Simulation summary

H₂* → 2 H* on F-precovered Ru(0001) (11.8 F/nm²), lateral cell area: 1.02 nm²
functional: rev-vdW-DF2
remark: this method missed its lab check on clean surfaces' barriers; it binds differently on the clean surface
transition-state destabilization relative to the clean surface, both energies referenced to the gas (positive = less stable): 1.00 eV

decomposition of surface-bound CH₃CH₂I to surface-bound C₂H₅ and I on Mo(110) with 1.7 coadsorbed C₆H₆ per nm², lateral cell area: 1.75 nm²
functional: optB88-vdW//rev-vdW-DF2
remark: the same calculation in rev-vdW-DF2 missed its lab check on clean surfaces' barriers; the clean surface's cell may differ in width; further bonds break past the saddle
transition-state destabilization relative to the clean surface, both energies referenced to the gas (positive = less stable): -0.18 eV

reaction Rh(cod)(Cp)* → Rh(Cp)* + cod* on Rh(111) precovered with 1.3 (Cp) per nm², 1.57 nm² cell, cod: 1,5-cyclooctadiene
functional: RPBE//rev-vdW-DF2
remark: DFT didn't follow the whole path; the clean surface's value is doubtful
transition-state destabilization relative to the clean surface, both energies referenced to the gas (positive = less stable): 0.42 eV

reaction Si3H8* → SiH3SiH2* + SiH3* on Ru/Si-terminated CsCl-type RuSi(110) precovered with 2.1 tmm per nm², 0.97 nm² cell, tmm: trimethylenemethane
functional: r2SCAN+rVV10//rev-vdW-DF2
remark: the same calculation in rev-vdW-DF2 missed its lab check on clean surfaces' barriers; the barrier may be far too high, as the path may not begin at the reactant's lowest pose; the layer rearranges into a higher form than its reference, and a lower one may exist; the clean surface was searched harder than the layer
transition-state destabilization relative to the clean surface, both energies referenced to the gas (positive = less stable): 1.22 eV

the reaction Si2H6* → 2 SiH3* on Co/Si-terminated CoSi(100) precovered with 1.9 (EtCp) per nm², 1.56 nm² cell
functional: optB88-vdW//rev-vdW-DF2
remark: the same calculation in rev-vdW-DF2 missed its lab check on clean surfaces' barriers; the barrier may be too high, as the path starts above the reactants' lowest state; a lower path, on which other bonds change too, may exist; the clean surface's value is doubtful; the clean surface's cell may differ in width
transition-state destabilization relative to the clean surface, both energies referenced to the gas (positive = less stable): 0.59 eV

AlCl₃(ads) → AlCl₂(ads) + Cl(ads) on Al-terminated RuAl(100), acac-precovered at 2.5 nm⁻², 1.61 nm² cell, acac: acetylacetonate
functional: optB88-vdW//rev-vdW-DF2
remark: the same calculation in rev-vdW-DF2 missed its lab check on clean surfaces' barriers; the saddle has no imaginary mode on a rigid slab; it binds differently on the clean surface; the clean surface's cell may differ in width; the clean surface's value is doubtful
transition-state destabilization relative to the clean surface, both energies referenced to the gas (positive = less stable): -0.08 eV

Ni(CO)₄* → Ni(CO)₃* + CO* on the (110) face of NiAl, Al/Ni-terminated, with 4.3 CO nm⁻² preadsorbed, lateral cell area: 0.94 nm²
functional: optB88-vdW//rev-vdW-DF2
remark: the same calculation in rev-vdW-DF2 missed its lab check on clean surfaces' barriers; the clean surface was searched harder than the layer; the clean surface's value is doubtful
transition-state destabilization relative to the clean surface, both energies referenced to the gas (positive = less stable): 0.28 eV

the reaction Si2Cl6* → 2 SiCl3* on Si-terminated NbSi2(10-12) precovered with 13.7 Si per nm², 1.53 nm² cell
functional: RPBE//rev-vdW-DF2
remark: the layer has a lower arrangement that the search missed; the clean surface's value is doubtful; DFT didn't follow the whole path; it binds differently on the clean surface
transition-state destabilization relative to the clean surface, both energies referenced to the gas (positive = less stable): 0.26 eV

formation of Ta(CH₃)₂Cl₂* and CH₃* from Ta(CH₃)₃Cl₂* on the Al-terminated (110) face of Al₃Ta precoated with aluminum at 17.2 at./nm², lateral cell area: 1.4 nm²
functional: r2SCAN+rVV10//rev-vdW-DF2
remark: the same calculation in rev-vdW-DF2 missed its lab check on clean surfaces' barriers; it binds differently on the clean surface; DFT didn't follow the whole path; the clean surface's value is doubtful
transition-state destabilization relative to the clean surface, both energies referenced to the gas (positive = less stable): 0.46 eV

(CH₃)₃CNH₂(ads) → CH₃C(CH₂)(CH₃)NH₂(ads) + H(ads) on Me-amd-precovered (2.5 nm⁻²) Ir(111), 1.61 nm² cell, Me-amd: N,N'-dimethylacetamidinate
functional: r2SCAN+rVV10//rev-vdW-DF2
remark: the same calculation in rev-vdW-DF2 missed its lab check on clean surfaces' barriers; the clean surface's cell may differ in width
transition-state destabilization relative to the clean surface, both energies referenced to the gas (positive = less stable): 0.74 eV

the reaction SiHCl3* → SiCl3* + H* on Si-terminated Mo3Si(110) precovered with 8.9 C per nm², 1.35 nm² cell
functional: optB88-vdW//rev-vdW-DF2
remark: the same calculation in rev-vdW-DF2 missed its lab check on clean surfaces' barriers; the surface itself rearranges; may include a further rebuilding of the surface; it binds differently on the clean surface; the clean surface's value is doubtful
transition-state destabilization relative to the clean surface, both energies referenced to the gas (positive = less stable): 0.58 eV

reaction Ni(CH2CHCH2)(Cp)* → Ni(CH2CHCH)(Cp)* + H* on Si-terminated NiSi2(111) precovered with 5.2 CH2CHCH2 per nm², lateral cell area: 1.15 nm²
functional: RPBE//rev-vdW-DF2
remark: the layer has a lower arrangement that the search missed; the surface itself rearranges; counts from the reactant's rearranged layer; the top may be too high, as its layer is in a higher form than the reactant's; the search may have missed a lower arrangement of the layer; it binds differently on the clean surface
transition-state destabilization relative to the clean surface, both energies referenced to the gas (positive = less stable): 2.40 eV

the reaction SiH2I2* → SiHI2* + H* on Ni-terminated δ-Ni2Si(100) (axes b < a < c) precovered with 22.9 Ni per nm², 1.05 nm² cell
functional: rev-vdW-DF2
remark: this method missed its lab check on clean surfaces' barriers; the saddle is mainly another motion than the bond's breaking; it binds differently on the clean surface; further bonds break past the saddle
transition-state destabilization relative to the clean surface, both energies referenced to the gas (positive = less stable): 0.91 eV

the reaction CH3CHCH2* → CH2CHCH2* + H* on Al/Rh-terminated RhAl(110) precovered with 5.9 Al(CH3) per nm², 1.01 nm² cell
functional: r2SCAN+rVV10//rev-vdW-DF2
remark: the same calculation in rev-vdW-DF2 missed its lab check on clean surfaces' barriers; the layer rearranges into a higher form than its reference, and a lower one may exist; it binds differently on the clean surface
transition-state destabilization relative to the clean surface, both energies referenced to the gas (positive = less stable): 2.86 eV

the reaction AlH(CH3)2* → AlH(CH3)* + CH3* on Al/Sc-terminated Al3Sc(111) precovered with 8.6 Cl per nm², 1.16 nm² cell
functional: optB88-vdW//rev-vdW-DF2
remark: the same calculation in rev-vdW-DF2 missed its lab check on clean surfaces' barriers; it binds differently on the clean surface
transition-state destabilization relative to the clean surface, both energies referenced to the gas (positive = less stable): 1.05 eV

formation of SiHCl₂* and Cl* from SiHCl₃* on the Ni/Si-terminated NiSi(111) slab with PF₃ preadsorbed at a surface density of 2.6 nm⁻², lateral cell area: 1.16 nm²
functional: rev-vdW-DF2
remark: this method missed its lab check on clean surfaces' barriers; the layer rearranges into a higher form than its reference, and a lower one may exist; the saddle is mainly another motion than the bond's breaking; it binds differently on the clean surface
transition-state destabilization relative to the clean surface, both energies referenced to the gas (positive = less stable): 0.04 eV